Crystal  Space group  Theory  Result
orthorhombic Ag3IrCl8  C222, no. 21  r²SCAN+rVV10  average Bader charge of Ag 0.75 e; average Bader charge of Ir 1.16 e; average Bader charge of Cl -0.42 e
orthorhombic Cs8As2Se  Immm, no. 71  r²SCAN+rVV10  hull distance 3 meV per atom; E_coh 2.06 eV/atom; crystal density 4.53 g/cm³
rhombohedral Sc3Co7Zn2  R-3m, no. 166  r2SCAN meta-GGA  spontaneous magnetization 0.63 T; spin polarisation at the Fermi level -41 %
MnPt6Zn  P4/mmm  r2SCAN meta-GGA  total magnetic moment per atom 0.54 Bohr magnetons per atom
orthorhombic MgFeB14  Imma, no. 74  r2SCAN meta-GGA  principal EFG component V_zz at the Mg site 1.53 ×10²¹ V/m²; quadrupole asymmetry parameter for magnesium 0.67; Mg quadrupolar coupling magnitude 7.36 MHz; highest zero-field quadrupole resonance frequency of the Mg nuclei 2.06 MHz; principal EFG component V_zz at the Fe site 5.57 ×10²¹ V/m²; quadrupole asymmetry parameter for iron 0.81
orthorhombic VFe14Ge  Cmmm, no. 65  r2SCAN meta-GGA  total magnetic moment per atom 2.12 Bohr magnetons per atom
hexagonal Th5Pb3  P6_3/mcm, no. 193  r2SCAN meta-GGA  volume-normalized absorption cross section of a small nanosphere in water (400–700 nm) 15 μm²/μm³; volume-normalized absorption cross section of a small nanosphere in water (700–1350 nm) 4.4 μm²/μm³
Y2HgI6  P-31m  r²SCAN+rVV10  n-type DOS effective mass 2.6 mₑ; N_C (300 K) 1e+20 cm⁻³; splitting between the lowest and second-lowest conduction bands 0.00 eV; hole effective mass m_p* 0.59 mₑ; valence-band density-of-states effective mass 0.58 mₑ; effective valence band density of states (300 K) 1.1e+19 cm⁻³